First-principles data

Cd₃PbS₃Se (P3m1) was studied in DFT-HSE06, where its calculated direct band gap equals 2.011 eV.
In2O3 (R-3c) (at 15 GPa) was studied in DFT-PBEsol, where its calculated direct band gap equals 1.562 eV. Experimentally, In2O3 (cubic, Ia-3) at ambient pressure has a band gap of 2.8 eV (direct).